{"compound": "ErZnAsO", "space_group": "P4/nmm", "method": "HSE06", "remark": "4f levels left out", "calculated direct band gap [eV]": 1.76}
{"compound": "Mg2SnGeN4", "space_group": "Pmn21", "method": "HSE06", "calculated direct band gap [eV]": 2.73, "calculated band gap including spin-orbit coupling [eV]": 2.73}
{"compound": "GaNa5F8", "space_group": "#65", "method": "HSE06", "calculated direct band gap [eV]": 8.04}
{"compound": "MgSrF4", "space_group": "#36", "method": "HSE06", "calculated direct band gap [eV]": 9.15}